gaseous Ta(SH)3, name: tris(sulfanyl)tantalum
functional: ωB97M-V//ωB97X-D3(BJ)
remark: a ground state's spin is unsure; the neutral has a lower form
cation relaxation energy (E_relaxed − E_neutral geometry): -0.67 eV
energy change of the anion on optimisation from the neutral geometry to a rearranged minimum: -2.41 eV

cyclo[CCH2CH2CHCCHCH2CH]_ads → cyclo[CCCH2CH2CCHCH2CH]_ads + H_ads at the iridium (111) surface
functional: optB88-vdW//rev-vdW-DF2
remark: the same calculation in rev-vdW-DF2 missed its lab check
Ea from the adsorbed reactant: 0.41 eV

hydroxylated monoclinic ZrO2(-111), with 4.5 bridging OH per nm², surface Zr atom (bonded to 6 O, and to O of the adsorbate; 1.8 Å below the adsorbate-free surface's top heavy atom; one of 2 alike) beside reacted HCOOH (split into CHO2 (on Zr) and H (on O)), coverage 0.75 per nm²
functional: PBEsol ΔSCF on r2SCAN+rVV10 geometries
remark: its lab check passed, but had no case like this; other products may be lower; less sure for a transition metal in a compound
zirconium 3d5/2 core-electron binding energy shift (ΔCEBE) from the same level in the substrate: 0.13 eV

reaction Ni(Me-amd)2(g) + 2 Al(C2H5)3(g) → Ni(s) + 2 Al(Me-amd)(C2H5)2(g) + C2H4(g) + C2H6(g), Me-amd: N,N'-dimethylacetamidinate
functional: rev-vdW-DF2
remark: this method missed its lab check, putting depositions too far uphill
ΔE_elec of reaction: -3.91 eV
reaction free energy at 200 °C with each gas at 1 bar: -4.45 eV
reaction free energy at 300 °C with each gas at 1 bar: -4.56 eV
reaction free energy at 400 °C with each gas at 1 bar: -4.67 eV

Si27C18O45H54 model of porous organosilicate glass (SiCOH) with two methyls for every three silicon atoms, reaction Si-O + HF → Si-F + H-O of one molecule with one Si-O bond, one typical bond, r = 1.62 Å, θ(Si–O–Si) = 141°, nearest neighbors of attacked Si: 3 O and 1 C, of leaving O: 2 Si
functional: rev-vdW-DF2 on r2SCAN+rVV10 geometries
remark: not checked against measurements; the glass is a bond-switching model
E(pre-reaction complex) − E(empty glass) − E(free molecule): -0.39 eV

orthorhombic Hf0.5Zr0.5O2 between W(001) electrodes with 6.0 more O per nm², W atom (bonded to 4 O at 1.95 to 2.09 Å and 3 W at 2.67 to 3.29 Å; bonded to the added O; in the electrode's outer plane that the polarization points away from) at interstitial O (in the electrode's outer plane that the polarization points away from) in a stack
functional: r2SCAN ΔSCF
remark: atoms' shifts narrowly missed their lab check; one small model of the interface; the stack has a lower, rebuilt form
change in the same atom's W 4f binding energy on introducing the defect: 0.80 eV

cyclo[C(CHC)CHCHCHCHCH]_ads → cyclo[C(CC)CHCHCHCHCH]_ads + H_ads at the ruthenium (10-15) surface
functional: harmonic transition-state theory on optB88-vdW//rev-vdW-DF2
remark: the same calculation in rev-vdW-DF2 missed its lab check on barriers
log10(k1/s⁻¹), forward step, T = 200 °C: 5.1
log10(k1/s⁻¹), forward step, T = 300 °C: 6.6
log10(k1/s⁻¹), forward step, T = 400 °C: 7.6
log10(k_rev/s⁻¹) at 300 °C, per site at unit coverages: 6.4

CdPd3O4 in Pm-3n, r2SCAN-relaxed structure
functional: r2SCAN + SOC
remark: it has a gap, or nearly one, in some functional, so may be no metal
ballistic conductance per unit area across the (001) plane: 0.0583 ×10¹⁵ S/m²
ballistic conductance per unit area across the (110) plane: 0.0585 ×10¹⁵ S/m²
ballistic conductance per unit area across the (111) plane: 0.0592 ×10¹⁵ S/m²

S_Pt in Pt(111) (site depth 2.3 Å), off-site relaxation of S
functional: rev-vdW-DF2
perpendicular height of sulfur measured from the outermost atoms of the clean surface: -1.51 Å
S displacement from the ideal lattice site: 0.96 Å
S–Pt nearest-neighbour distance: 2.23 Å
q_Bader(S): 0.10 e
maximum host-atom displacement: 0.39 Å

In-Ga-Zn oxide (amorphous, 4:2:3 metal atomic ratio), O atom (bonded to 1 In, 2 Ga and 1 Zn; to 1 In and 2 Ga without the defect; 3.91 Å from the defect) at interstitial H (charge +1; as a hydroxyl; nearest metals Zn at 2.5 Å, Zn at 2.7 Å, Zn at 2.8 Å, In at 2.9 Å and Ga at 3.6 Å)
functional: r2SCAN
remark: such values missed their lab check; a learned potential made the glass
¹⁷O quadrupole coupling constant (C_Q): -4.67 MHz
quadrupolar asymmetry parameter ηQ: 0.26

a-Si3N4 surface bearing 4.3 NH2 groups and 4.3 NH groups per nm², tricarbonyl(cycloheptatriene)molybdenum adsorbed on a full inhibitor layer of acetylacetone (enol) (bound by Hacac + NH2* → C5H7O2* + NH3; 3.4 per nm²), less one molecule per cell,, slab cell with a surface area of 1.16 nm²
functional: rev-vdW-DF2//r2SCAN+rVV10
remark: not checked against measurements; one patch of a glass that a learned potential made; the slab has a lower form
molecular adsorption energy (negative if bound): -0.69 eV

HfN (hafnium mononitride) in Fm-3m, Ag impurity, Δμi ≤ 0 and vacancy E_f ≥ 0 as the only bounds on the rich limits, no limits from other compounds
functional: RPBE on r2SCAN geometries
remark: not checked against measurements
Q_int (equilibrium, Hf-rich, from the most stable site): 8.49 eV
Q_int (equilibrium, N-rich, from the most stable site): 9.26 eV